Calculated properties

[PBEsol] Ti2Pt2In, (100)-oriented film, ~7 Å thick, indexed on the ordered crystal's axes: WF = 4.2 eV
[LDA] Ni4Au2Si7, (001)-oriented film, approx. thickness 8 Å, Co instead of the outermost Ni: WF = 5.1 eV